{"formula": "Mg2NbIr", "sg": "F-43m", "case": "neutral Mg-on-Nb antisite, 64-atom cell", "xc": "r²SCAN", "average outward relaxation of the first-neighbor shell around the defect [Å]": 0.052, "maximum atomic displacement in the host lattice [Å]": 0.171}
{"formula": "platinum tin phosphide (Pt₅SnP)", "sg": "P4/mmm", "case": "neutral tin vacancy, 28-atom cell", "xc": "r²SCAN", "average outward relaxation of the first-neighbor shell around the defect [Å]": -0.049, "maximum atomic displacement in the host lattice [Å]": 0.065}
{"formula": "magnesium hafnium titanium nitride (Mg₂HfTiN₄)", "sg": "P2/m", "case": "neutral titanium vacancy, 32-atom cell", "xc": "r²SCAN", "average outward relaxation of the first-neighbor shell around the defect [Å]": 0.178, "maximum atomic displacement in the host lattice [Å]": 0.184}
{"formula": "In₂Ga₃PAs₄", "sg": "Cm", "case": "neutral indium vacancy, 30-atom cell", "xc": "r²SCAN", "average outward relaxation of the first-neighbor shell around the defect [Å]": -0.280, "maximum atomic displacement in the host lattice [Å]": 0.351}
{"formula": "Pd₁₄AuBi intermetallic", "sg": "P4/mmm", "case": "neutral gold-on-palladium antisite defect (site 4 of 5), 32-atom cell", "xc": "r²SCAN", "average outward relaxation of the first-neighbor shell around the defect [Å]": 0.017, "maximum atomic displacement in the host lattice [Å]": 0.018}
{"formula": "Sc₂Cu₂Bi intermetallic", "sg": "P4/mbm", "case": "neutral scandium vacancy, 30-atom cell", "xc": "r²SCAN", "average outward relaxation of the first-neighbor shell around the defect [Å]": 0.027, "maximum atomic displacement in the host lattice [Å]": 0.068}
{"formula": "lead tin selenide (Pb₅Sn₂Se₇)", "sg": "Immm", "case": "neutral tin-on-selenium antisite defect (site 4 of 4), 28-atom cell", "xc": "r²SCAN", "average outward relaxation of the first-neighbor shell around the defect [Å]": 0.011, "maximum atomic displacement in the host lattice [Å]": 0.108}
{"formula": "PtAgCu₃ intermetallic", "sg": "I4mm", "case": "neutral copper vacancy (next to 9 Cu and 4 Pt), 45-atom cell", "xc": "r²SCAN", "average outward relaxation of the first-neighbor shell around the defect [Å]": -0.056, "maximum atomic displacement in the host lattice [Å]": 0.163}